Computed values

compound, space group, case, functional, remark, result, experiment
ZnNi3S4, P-43m, -, PBEsol, -, VRH Poisson's ratio 0.298; longitudinal wave speed cL in a polycrystal 4.170 km/s; shear sound speed (polycrystalline) 2.235 km/s; Debye temperature from elastic wave velocities 296.2 K, -
AgTlGeF6, "F-43m, no. 216", in the NaTlGeF6 lattice, PBEsol, -, VRH Poisson's ratio 0.443, -
KCaTa2O6, "Fm-3m, no. 225", -, r2SCAN, -, VRH Poisson's ratio 0.279; longitudinal wave speed cL in a polycrystal 7.111 km/s; shear sound speed (polycrystalline) 3.939 km/s; Debye temperature from elastic wave velocities 559.1 K, -
Nb7Ni, Im-3m, -, r2SCAN, -, VRH Poisson's ratio 0.362; longitudinal wave speed cL in a polycrystal 5.385 km/s; shear sound speed (polycrystalline) 2.505 km/s; Debye temperature from elastic wave velocities 326.4 K, -
α-cristobalite GeO2, "P41212, no. 92", -, PBEsol, doubtful: two programs disagree under PBEsol, VRH Poisson's ratio 0.051, GeO2 (amorphous): Poisson's ratio = 0.21
RuPd3, "Pm-3m, no. 221", -, LDA, -, VRH Poisson's ratio 0.323; longitudinal wave speed cL in a polycrystal 5.620 km/s; shear sound speed (polycrystalline) 2.875 km/s; Debye temperature from elastic wave velocities 399.2 K, -
Xe, "Fm-3m, no. 225", -, LDA, -, VRH Poisson's ratio 0.283, -
V3IrN, "Pm-3m, no. 221", -, HSE06, -, VRH Poisson's ratio 0.352; longitudinal wave speed cL in a polycrystal 6.521 km/s; shear sound speed (polycrystalline) 3.116 km/s; Debye temperature from elastic wave velocities 461.5 K, -
Rb2CdPbTe4, I-42m, -, r2SCAN, doubtful: two programs disagree under PBEsol, VRH Poisson's ratio 0.269; shear sound speed (polycrystalline) 1.290 km/s; Debye temperature from elastic wave velocities 127.3 K, -
Zr5W2, "R-3m, no. 166", -, PET-MAD-S 1.6 (machine-learned potential), -, VRH Poisson's ratio 0.402; longitudinal wave speed cL in a polycrystal 3.696 km/s; shear sound speed (polycrystalline) 1.498 km/s; Debye temperature from elastic wave velocities 183.7 K, -
AgPd2Zn, "Fm-3m, no. 225", relaxed from Fm-3m, HSE06, -, VRH Poisson's ratio 0.392, -
RhIn2, I4/mcm, -, r2SCAN, doubtful, VRH Poisson's ratio 0.111, -
TiRuRhB, "F-43m, no. 216", -, PBEsol, -, VRH Poisson's ratio 0.345; longitudinal wave speed cL in a polycrystal 6.585 km/s; shear sound speed (polycrystalline) 3.202 km/s; Debye temperature from elastic wave velocities 469.3 K, -
Mo3IrN, Pm-3m, on the lattice of Cr3IrN, r2SCAN, -, VRH Poisson's ratio 0.299; longitudinal wave speed cL in a polycrystal 8.240 km/s; shear sound speed (polycrystalline) 4.413 km/s; Debye temperature from elastic wave velocities 648.6 K, -
Cr3Fe, "Pm-3n, no. 223", -, r2SCAN, doubtful, VRH Poisson's ratio 0.295; longitudinal wave speed cL in a polycrystal 7.653 km/s; shear sound speed (polycrystalline) 4.123 km/s; Debye temperature from elastic wave velocities 615.8 K, -
Ar, "Fm-3m, no. 225", pressurized to 4 GPa, LDA, -, VRH Poisson's ratio 0.326, "Ar (solid, Fm-3m) at ambient pressure: Poisson's ratio = 0.25 (0 K, sonic)"
rock-salt YAs, "Fm-3m, no. 225", -, LDA, -, VRH Poisson's ratio 0.234; longitudinal wave speed cL in a polycrystal 5.374 km/s; shear sound speed (polycrystalline) 3.167 km/s; Debye temperature from elastic wave velocities 366.4 K, -
BaBiS3, "Pm-3m, no. 221", -, PBEsol, -, VRH Poisson's ratio 0.290; longitudinal wave speed cL in a polycrystal 4.024 km/s; shear sound speed (polycrystalline) 2.189 km/s; Debye temperature from elastic wave velocities 240.2 K, -
Rh, -, -, PBEsol, doubtful, VRH Poisson's ratio 0.255; longitudinal wave speed cL in a polycrystal 6.470 km/s, "Poisson's ratio = 0.26 (fcc), longitudinal speed of sound = 6190 m/s"
elpasolite Cs2KInF6, -, -, r2SCAN, -, VRH Poisson's ratio 0.291; longitudinal wave speed cL in a polycrystal 3.727 km/s; shear sound speed (polycrystalline) 2.025 km/s; Debye temperature from elastic wave velocities 248.3 K, -
Rb2O, Fm-3m, on the lattice of K2O, HSE06, -, VRH Poisson's ratio 0.361; longitudinal wave speed cL in a polycrystal 4.041 km/s; shear sound speed (polycrystalline) 1.882 km/s; Debye temperature from elastic wave velocities 225.9 K, -
TaMo2, "Fd-3m, no. 227", in the TaV2 lattice, r2SCAN, -, VRH Poisson's ratio 0.414; longitudinal wave speed cL in a polycrystal 5.972 km/s; shear sound speed (polycrystalline) 2.282 km/s; Debye temperature from elastic wave velocities 312.8 K, -
FePt2Ga, P4/mmm, -, PBEsol, -, VRH Poisson's ratio 0.348; longitudinal wave speed cL in a polycrystal 4.548 km/s; shear sound speed (polycrystalline) 2.195 km/s; Debye temperature from elastic wave velocities 305.0 K, -
CoAu2In, Pmmm, -, r2SCAN, doubtful: it relaxed to a cell whose proportions differ from the given one's by over 8%, VRH Poisson's ratio 0.398; longitudinal wave speed cL in a polycrystal 3.423 km/s; shear sound speed (polycrystalline) 1.407 km/s; Debye temperature from elastic wave velocities 184.3 K, -